{"formula": "monoclinic BaBr2CN2Sr", "sg": "Cm, #8", "xc": "r2SCAN meta-GGA", "average Ba Bader charge [e]": 1.58, "average Sr Bader charge [e]": 1.63, "average C Bader charge [e]": 1.69, "average N Bader charge [e]": -1.65, "average Br Bader charge [e]": -0.80}
{"formula": "monoclinic AgLaS3Sr", "sg": "P2_1/m, #11", "xc": "r2SCAN+rVV10", "main component Vzz of the EFG tensor at Ag [×10²¹ V/m²]": 3.83, "asymmetry parameter η of the Ag EFG tensor": 0.01, "main component Vzz of the EFG tensor at Sr [×10²¹ V/m²]": 2.62, "asymmetry parameter η of the Sr EFG tensor": 0.33, "unsigned quadrupole coupling constant (QCC) of Sr [MHz]": 19.3, "highest pure quadrupole resonance frequency of strontium [MHz]": 3.19}
{"formula": "monoclinic Mn2TaTe6", "sg": "C2/m, #12", "xc": "r2SCAN+rVV10", "5p orbital population per Te atom (occupied states)": 4.4, "Te 5p-band center vs. EF (occupied states) [eV]": -3.00}
{"formula": "triclinic Br8H2RbSb", "sg": "P-1, #2", "xc": "r2SCAN+rVV10", "unsigned quadrupole coupling constant (QCC) of Sb [MHz]": 35.7, "highest pure quadrupole resonance frequency of antimony [MHz]": 10.2, "main component Vzz of the EFG tensor at H [×10²¹ V/m²]": 1.63, "asymmetry parameter η of the H EFG tensor": 0.02, "unsigned quadrupole coupling constant (QCC) of H [MHz]": 0.113, "highest pure quadrupole resonance frequency of hydrogen [MHz]": 0.085}
{"formula": "hexagonal FHLa2Te2", "sg": "P-6m2, #187", "xc": "r2SCAN shifted to the HSE06 gap", "refractive index at 589 nm (E ⊥ c)": 2.94, "refractive index along the c axis at 589 nm": 3.07}
{"formula": "rhombohedral BaNiO8Se2", "sg": "R-3, #148", "xc": "r2SCAN+U", "elastic modulus c15 [GPa]": -0.8}
{"formula": "orthorhombic CaLaSn4", "sg": "Cmcm, #63", "xc": "r2SCAN meta-GGA", "R at λ = 450 nm [%]": 61, "R at λ = 550 nm [%]": 63, "R at λ = 633 nm [%]": 63, "R at λ = 650 nm [%]": 63}
{"formula": "rhombohedral Ba3IrMn2O9", "sg": "R-3m, #166", "xc": "HSE06 hybrid DFT", "size of the largest magnetic moment inside any manganese atomic sphere [μB]": 2.67, "size of the largest magnetic moment inside any iridium atomic sphere [μB]": 0.49, "size of the largest magnetic moment inside any oxygen atomic sphere [μB]": 0.10}
{"formula": "orthorhombic CrO4ScZn", "sg": "Imma, #74", "xc": "r2SCAN+U", "average Bader volume of Zn [Å³]": 11.0, "average Bader volume of Sc [Å³]": 8.0, "average Bader volume of Cr [Å³]": 7.8, "average Bader volume of O [Å³]": 12.7}
{"formula": "orthorhombic Cu6Ga6Mg", "sg": "Immm, #71", "xc": "r2SCAN meta-GGA", "Cu 3d partial density of states at the Fermi level per eV per Cu atom": 0.10, "Ga 4s partial density of states at the Fermi level per eV per Ga atom": 0.089, "Ga 4p partial density of states at the Fermi level per eV per Ga atom": 0.34}
{"formula": "triclinic C21H16Cl2O", "sg": "P-1, #2", "xc": "r2SCAN+rVV10", "average C Bader charge [e]": 0.03, "average H Bader charge [e]": 0.06, "average O Bader charge [e]": -1.20, "average Cl Bader charge [e]": -0.25}
{"formula": "orthorhombic Au8Mg2Sn", "sg": "Immm, #71", "xc": "r2SCAN meta-GGA", "enthalpy of formation [eV atom⁻¹]": -0.3}
{"formula": "monoclinic C4H3BrClN3", "sg": "P2_1/c, #14", "xc": "r2SCAN+rVV10", "main component Vzz of the EFG tensor at Br [×10²¹ V/m²]": 78.4, "asymmetry parameter η of the Br EFG tensor": 0.07, "unsigned quadrupole coupling constant (QCC) of Br [MHz]": 585, "highest pure quadrupole resonance frequency of bromine [MHz]": 293, "main component Vzz of the EFG tensor at Cl [×10²¹ V/m²]": 34.1, "asymmetry parameter η of the Cl EFG tensor": 0.21}
{"formula": "monoclinic Cl5CoHgTl", "sg": "C2/c, #15", "xc": "r2SCAN+U+rVV10", "main component Vzz of the EFG tensor at Tl [×10²¹ V/m²]": 8.15, "asymmetry parameter η of the Tl EFG tensor": 0.30, "main component Vzz of the EFG tensor at Co [×10²¹ V/m²]": -2.05, "asymmetry parameter η of the Co EFG tensor": 0.72, "unsigned quadrupole coupling constant (QCC) of Co [MHz]": 20.8, "highest pure quadrupole resonance frequency of cobalt [MHz]": 4.22}
{"formula": "rhombohedral BaCdISb", "sg": "R-3m, #166", "xc": "r2SCAN+rVV10 shifted to the HSE06 gap", "calculated absorption onset energy minus bandgap [eV]": 0.58, "optical absorption edge at 10 μm⁻¹ (direct transitions only) [eV]": 2.22, "α_direct at λ = 589 nm [per μm]": 9.5, "ideal solar conversion efficiency of a 0.5 micron thick PV cell without phonon-assisted absorption [%]": 14.9}
{"formula": "CsHg(SO4)2", "sg": "P-3", "xc": "r2SCAN meta-GGA", "net magnetization [T]": 0.059, "spin polarisation at the Fermi level [%]": -100}
{"formula": "triclinic C30H40FeN2S6", "sg": "P-1, #2", "xc": "r2SCAN+rVV10 shifted to the HSE06 gap", "calculated absorption onset energy minus bandgap [eV]": 0.86, "optical absorption edge at 10 μm⁻¹ (direct transitions only) [eV]": 2.76, "α_direct at λ = 589 nm [per μm]": 0.00, "ideal solar conversion efficiency of a 0.5 micron thick PV cell without phonon-assisted absorption [%]": 2.6}
{"formula": "RaSiAs2", "sg": "I-42d", "xc": "r2SCAN+rVV10", "main component Vzz of the EFG tensor at Ra [×10²¹ V/m²]": 5.84, "asymmetry parameter η of the Ra EFG tensor": 0.00, "main component Vzz of the EFG tensor at Si [×10²¹ V/m²]": 2.08, "asymmetry parameter η of the Si EFG tensor": 0.00, "main component Vzz of the EFG tensor at As [×10²¹ V/m²]": 15.5, "asymmetry parameter η of the As EFG tensor": 0.75}
{"formula": "Ag3InGa2Se6", "sg": "I-4", "xc": "r2SCAN+rVV10", "elastic modulus c11 [GPa]": 74.0, "elastic modulus c12 [GPa]": 52.6, "elastic modulus c13 [GPa]": 50.1, "elastic modulus c33 [GPa]": 62.7, "elastic modulus c44 [GPa]": 14.6, "elastic modulus c66 [GPa]": 23.9}
{"formula": "rhombohedral Br12FeSc7", "sg": "R-3, #148", "xc": "HSE06 hybrid DFT", "size of the largest magnetic moment inside any iron atomic sphere [μB]": 1.23, "size of the largest magnetic moment inside any scandium atomic sphere [μB]": 0.17}
{"formula": "K6Po2Se", "sg": "Immm", "xc": "r2SCAN+rVV10 shifted to the HSE06 gap", "refractive index extrapolated to infinite wavelength": 1.93, "electronic contribution to the dielectric constant": 3.74, "n(589 nm)": 2.10, "birefringence in the long-wavelength limit": 0.003, "Δn at 589 nm": 0.003, "optical absorption edge at 1 μm⁻¹ (direct transitions only) [eV]": 2.55}
{"formula": "tetragonal AgAl3La2Pd4", "sg": "P-4m2, #115", "xc": "r2SCAN meta-GGA", "free-carrier plasma frequency [eV]": 4.60, "root mean square (RMS) electron velocity on the Fermi surface [×10⁵ m/s]": 5.43, "resistivity–mean free path product (ρλ) [×10⁻¹⁶ Ω m²]": 13.1, "minimum unscreened plasma frequency [eV]": 3.35, "largest principal plasma frequency [eV]": 5.11, "ρλ product along the best axis [×10⁻¹⁶ Ω m²]": 10.3}
{"formula": "orthorhombic InMn2Pt5", "sg": "Pbam, #55", "xc": "r2SCAN meta-GGA", "unsigned quadrupole coupling constant (QCC) of In [MHz]": 103, "highest pure quadrupole resonance frequency of indium [MHz]": 15.9}
{"formula": "monoclinic Ag2Au3Pt2", "sg": "C2/m, #12", "xc": "r2SCAN meta-GGA", "atomic volume [Å³/atom]": 17}
{"formula": "orthorhombic AgCs2MnSe4", "sg": "Fddd, #70", "xc": "r2SCAN+rVV10", "4p orbital population per Se atom (occupied states)": 4.7, "Se 4p-band center vs. EF (occupied states) [eV]": -2.33}
{"formula": "Sc4NiPdCu2", "sg": "R-3m", "xc": "r2SCAN meta-GGA", "R at λ = 450 nm [%]": 30, "R at λ = 550 nm [%]": 37, "R at λ = 633 nm [%]": 44, "R at λ = 650 nm [%]": 46}
{"formula": "Mg3Pd", "sg": "P63cm", "xc": "r2SCAN meta-GGA", "interband part of Im ε(ω) at a photon energy of 3 eV": 5.9, "interband part of Im ε(ω) at a photon energy of 5 eV": 2.3}
{"formula": "triclinic C21H13BF2N2S", "sg": "P-1, #2", "xc": "r2SCAN+rVV10", "average Bader volume of C [Å³]": 10.5, "average Bader volume of H [Å³]": 6.6, "average Bader volume of B [Å³]": 1.2, "average Bader volume of N [Å³]": 12.1, "average Bader volume of S [Å³]": 26.2, "average Bader volume of F [Å³]": 16.3}
{"formula": "HfPd6Ge", "sg": "Cmmm", "xc": "r2SCAN meta-GGA", "CIE L*": 80, "CIELAB a*": 1, "CIE b*": -3, "CIELAB chroma C*": 3}
{"formula": "SrAu10Ge2", "sg": "Fmmm", "xc": "r2SCAN meta-GGA", "Sr 4d partial density of states at the Fermi level per eV per Sr atom": 0.24, "Au 5d partial density of states at the Fermi level per eV per Au atom": 0.090, "Ge 4s partial density of states at the Fermi level per eV per Ge atom": 0.16, "Ge 4p partial density of states at the Fermi level per eV per Ge atom": 0.40}
{"formula": "monoclinic ClFe2O4P", "sg": "C2/c, #15", "xc": "r2SCAN+U", "elastic modulus c46 [GPa]": 3.0}
{"formula": "triclinic C16H10FNOS", "sg": "P-1, #2", "xc": "r2SCAN+rVV10", "elastic modulus c45 [GPa]": 0.1, "elastic modulus c46 [GPa]": -1.6, "elastic modulus c56 [GPa]": -0.6}